{"compound": "Q³ α-cristobalite SiO2(101) surface (4.9 SiOH nm⁻²)", "system": "band of the bend of OH bonded to Si (mixed with the Si-O stretch of OH bonded to Si; motion of the slab's own bonds; the higher in wavenumber of 2 such; 2 modes per cell) at the reacting site before the step O-SiMe3* + HfCl4 → O-HfCl3* + SiMe3Cl (earlier: SiMe3(NMe2) binds at O-H and loses NMe2 as HNMe2), 1.6 nm² surface cell", "method": "r2SCAN+rVV10", "remark": "such values missed their lab check in r2SCAN+rVV10", "intensity-weighted band center in the harmonic approximation [cm⁻¹]": 976}
{"compound": "hydroxylated m-HfO2(001) slab carrying 7.6 bridging OH groups per square nanometre", "system": "reaction O-H* + BCl3 → O-BCl2* + HCl (first ligand exchange), cell area 1.06 nm²", "method": "r2SCAN+rVV10", "highest occupied orbital energy E_HOMO of the unreacted slab (vacuum level at zero) [eV]": -7.11, "energy of the slab's lowest unoccupied state relative to the vacuum level before reaction [eV]": -2.31, "position of the slab's highest filled level on the vacuum scale following the reaction and release of any volatile product [eV]": -7.46, "energy of the slab's lowest unoccupied state relative to the vacuum level after reaction and removal of any gas-phase product [eV]": -3.06}